We ran r²SCAN on Sr3CaPd in Pm-3m and found that its V/N is 44.0 Å³ per atom.
We ran r2SCAN+D4, averaged at 300 K on NbS2Br2 in P-1 and found that its avg. mh* is 3.11 m_0.
We ran HSE06 with spin-orbit coupling on CaAuP in P63/mmc and found that its Eg (HSE06+SOC) is 0.00 eV and its topological gap (HSE06) is 0.00 eV.
We ran isotropic Eliashberg theory in PBEsol on Pd2AgH2 in P-3m1 and found that its isotropic Eliashberg Tc is 0.3 K.
We ran HSE06 on zinc-blende HgSe and found that its calculated band gap is 0.00 eV. In experiments on HgSe (F-43m), the band gap is 0.0 eV (zero-gap material).
We ran r²SCAN on Ho(IO3)3 in R-3 and found that its ε∞ is 3.62.
When TeBr2Cl2 in C2/c is calculated with r2SCAN+rVV10, the net magnetization is 0.00 μ_B/atom.
When Cu3Ga3Se4S2 in C2 is calculated with HSE06, the E_hull (compound itself excluded from the hull) is 11 meV atom⁻¹.
When ThAuCd in P-62m is calculated with r²SCAN, the net magnetization is 0.00 μ_B/atom.
We ran r²SCAN on Ca2P in R-3m and found that its theoretical density is 1.75 g/cc and its DOS(EF) is 0.47 per eV per atom.
When BiThO3(IO3) in Pca21 is calculated with r2SCAN+D4, the formation enthalpy is -1.97 eV per atom.
When SrTc2P2 in I4/mmm is calculated with anisotropic Eliashberg theory in PBEsol, the Tc (aniso. Eliashberg) is 3.6 K.
We ran HSE06 on Cd2Si2SbAs3 in C2 and found that its V/N is 25.4 Å³ per atom.
We ran derived from a calculation of effective masses (r2SCAN on HSE06+D3's structure, without spin-orbit coupling) on CdS in P3m1 and found that its average in-plane electron effective mass (r2SCAN) is 0.16 m_0.
We ran r2SCAN+rVV10 on Tl2GeAs2 in Ibam and found that its formation enthalpy is 0.04 eV per atom.
We ran r2SCAN+U on Na2NiO3 in C2/m and found that its theoretical density is 4.24 g/cc and its E_hull (compound itself excluded from the hull) is 21 meV atom⁻¹.
We ran r2SCAN with independent particles and HSE06's gap, at 589 nm on AgMgF5 in C2/c and found that its birefringence at 589 nm (if below the direct band gap) is 0.484 and its refractive index at 589 nm (for photon energies below the direct gap) is 1.80.
We ran r2SCAN+rVV10 on RbNbOBr4 in C2 and found that its net magnetization is 0.00 μ_B/atom.
When LiTlHgO3 in C2/m is calculated with r²SCAN, the formation enthalpy is -0.89 eV per atom.
We ran r²SCAN on MgCoGe2 in Pbam (no spin) and found that its V/N is 14.9 Å³ per atom.
We ran r2SCAN+rVV10 on Rb2MgGeS4 in C2 and found that its V/N is 28.6 Å³ per atom.
We ran r2SCAN with independent particles and HSE06's gap, at 589 nm on ordered Cs0.5Rb0.5Br3 in I422 and found that its birefringence at 589 nm (if below the direct band gap) is 1.079 and its refractive index at 589 nm (for photon energies below the direct gap) is 2.37.
We ran vdW-DF-cx on BiTaO4 in C2/c and found that its net magnetization is 0.00 μ_B/atom.
When ThMgNi4 in F-43m is calculated with r²SCAN, the formation enthalpy is -0.35 eV per atom.
We ran r²SCAN on RuOs2Ir in P-6m2 and found that its net magnetization is 0.00 μ_B/atom.
When Cs4PbO3 in P21 is calculated with DD-r2SCANH with spin-orbit coupling, the calculated band gap is 3.85 eV.
We ran r2SCAN+D4 on N2S3O in Cc and found that its net magnetization is 0.00 μ_B/atom.
When Pd10Pt12Cu5 in F-43m (wavelength: 633, thickness: 10) is calculated with PBEsol, from the optical spectrum, the free-carrier plasma frequency ωp is 4.76 eV.
We ran r²SCAN on Li2SnF4 in C2/m and found that its theoretical density is 3.99 g/cc, its E_hull (compound itself excluded from the hull) is 67 meV atom⁻¹ and its cohesive energy per atom is 4.19 eV per atom.
When ErSc3O6 in Ibca is calculated with an optimally tuned hybrid (remark: 4f levels left out), the calculated band gap is 6.58 eV.
We ran r2SCAN+rVV10 on K2Ag3BH4 in P3m1 and found that its net magnetization is 0.00 μ_B/atom.
We ran rev-vdW-DF2 on LaBi2Te in Cmcm and found that its theoretical density is 8.49 g/cc and its DOS(EF) is 0.41 per eV per atom.